Simulation summary

Crystal; Symmetry; Theory; Result
ScHfZr2As4; P2/m; r2SCAN; "per-atom electron population of the occupied Sc(3d) states 1.9; EF-referenced center of mass of the occupied Sc 3d partial DOS -3.22 eV; per-atom electron population of the occupied Hf(5d) states 3.0; per-atom electron population of the occupied Zr(4d) states 3.0; EF-referenced center of mass of the occupied Zr 4d partial DOS -3.32 eV; per-atom electron population of the occupied As(4s) states 1.5"
Ba2MgF6; I4/mmm; HSE06; "theoretical minimum direct band gap 9.03 eV; theoretical band gap with SOC 8.97 eV"
Sc2Ni4Pd2B; P4/mmm; r2SCAN; "400–700 nm absorption cross section per volume of a sphere in water in the small-particle limit 14 μm²/μm³; 700–1350 nm absorption cross section per volume of a sphere in water in the small-particle limit 2.9 μm²/μm³"
Mg30TiVO32; P4/mmm; r2SCAN+U; "Mg–O nearest-neighbor distance 2.04 Å; V–O nearest-neighbor distance 2.10 Å; Ti–O nearest-neighbor distance 2.11 Å"
BaGeMoO5; C2/c; r2SCAN+U; "me*[001] 0.27 m_0; effective electron mass along a* 30 m_0"
TiMnNi2Pt2Al2; P-4m2; r2SCAN; "modulus of the Ti atomic spin moment with SO coupling 0.15 μB; modulus of the Mn atomic spin moment with SO coupling 3.89 μB; modulus of the Ni atomic spin moment with SO coupling 0.43 μB; net spin magnetic moment including spin–orbit interaction 5.23 μB per formula unit"
KTlBr4; Pnna; r2SCAN+rVV10; bulk modulus B0 14 GPa
TaAl; Cmcm; r2SCAN; volume per atom 16.5 Å³ per atom
Ba2GeSe2S2; P21/m; r2SCAN+rVV10; ΔE(VB1–VB2) 0.23 eV
Li2AgRuCl8; P2/m; HSE06; theoretical Eg 1.17 eV
RbGe3P3; Pmc21; r2SCAN; r2SCAN-calculated gap in the absence of spin-orbit effects 1.35 eV
Cs2LaPu3O12; C2/m; r2SCAN+U; "absolute value of the nuclear quadrupole coupling constant of lanthanum 79.7 MHz; highest zero-field quadrupole resonance frequency of the La nuclei 16.5 MHz"
LaRhAs; P63/mmc; r2SCAN; "400–700 nm absorption cross section per volume of a sphere in water in the small-particle limit 20 μm²/μm³; 700–1350 nm absorption cross section per volume of a sphere in water in the small-particle limit 6.7 μm²/μm³"
La(CN2)Br; P21/m; r2SCAN; CBM effective mass 2.50 m_0
CoP2; P21/c; r2SCAN; ΔHf -0.52 eV/atom
Sr2PdPt4Ga3; P-4m2; r2SCAN; density of states at the Fermi energy including spin-orbit interaction 0.39 per eV per atom